DFT results

According to r²SCAN, BaReO4Cl (space group Pmn21) has a mean net atomic charge of Ba from Bader analysis of 1.69 e, a mean net atomic charge of Re from Bader analysis of 2.96 e, a mean net atomic charge of O from Bader analysis of -0.96 e and a mean net atomic charge of Cl from Bader analysis of -0.80 e.
According to r²SCAN+U, Mn2TeO6 (space group P42/mnm) has a ΔE_f of -1.66 eV atom⁻¹.
According to r²SCAN+rVV10, Ag5GaCl8 (space group I-4) has an energy offset between the first and second valence bands of 0.44 eV.
According to r²SCAN, La2Sc2Sn2O (space group I4/mmm) has a colour parameter L* of 70, an a* (CIELAB colour) of 3, a b* of 2 and a C* of 4.
At the r²SCAN+U level, CdFeTi(PO4)3 (space group R3c) shows a cadmium electric field gradient (V_zz) of -9.00 ×10²¹ V/m², an asymmetry parameter η of the Cd EFG tensor of 0.00, an iron electric field gradient (V_zz) of 1.50 ×10²¹ V/m², an asymmetry parameter η of the Fe EFG tensor of 0.00, a titanium electric field gradient (V_zz) of 0.12 ×10²¹ V/m² and an asymmetry parameter η of the Ti EFG tensor of 0.00.
At the r²SCAN level, RaAl(BO3)F2 (space group P63/m) shows a minimum B–O interatomic distance of 1.37 angstrom, a minimum Al–O interatomic distance of 1.79 angstrom, a minimum Al–F interatomic distance of 1.85 angstrom and a minimum Ra–F interatomic distance of 2.91 angstrom.
According to r²SCAN, V4FeRu3 (space group Pmmm) has an average interband ε₂ between 800 and 2500 nm of 45.
According to r²SCAN, BaIn2Sn4 (space group Cmmm) has a N(E_F) including spin-orbit coupling of 0.41 per eV per atom.
According to r²SCAN, La3Mg3PdAu2 (space group P-62m) has a ΔE_f of -0.68 eV atom⁻¹.
According to r²SCAN shifted to the HSE06 gap, Rb3Tl3PbO8 (space group R-3m) has a calculated energy difference ΔE (absorption onset minus band gap) of 0.64 eV, a photon energy at which the direct absorption coefficient reaches 10 μm⁻¹ of 3.36 eV, a direct-transition absorption coefficient α(589 nm) of 0.00 per μm and a limiting efficiency of a 0.5-micrometre-thick solar cell based on the direct absorption spectrum of 8.5 %.
At the r²SCAN level, LaZn2In2 (space group I4/mmm) shows a spectral reflectance R(λ) at 450 nm of 59 %, a spectral reflectance R(λ) at 550 nm of 57 %, a spectral reflectance R(λ) at 633 nm of 59 % and a spectral reflectance R(λ) at 650 nm of 59 %.
At the r²SCAN level, Ce2Tc2Ge2C (space group C2/m) shows a cell volume per atom of 19.0 Å³/atom.
At the r²SCAN+U level, Mn3Cr3Nb2O16 (space group P1) shows a m_h* (10° from a*) of 4.5 m_e, an effective mass of holes at 17° to the b-axis of 7.5 m_e and a m_h* (20° from c) of 8.8 m_e.
At the r²SCAN level, KTl2AgF8 (space group Pmmm) shows a mean net atomic charge of K from Bader analysis of 0.89 e, a mean net atomic charge of Tl from Bader analysis of 1.97 e, a mean net atomic charge of Ag from Bader analysis of 0.83 e and a mean net atomic charge of F from Bader analysis of -0.71 e.
According to r²SCAN+rVV10, 1T-Gd2CBr2 has an E above hull of 15 meV per atom, a crystal binding energy relative to isolated atoms of 5.31 eV atom⁻¹ and a theoretical density of 6.62 g/cm3.
According to r²SCAN, Ba2CuAu3Sn4 (space group P-4m2) has a cell volume per atom of 25.7 Å³/atom.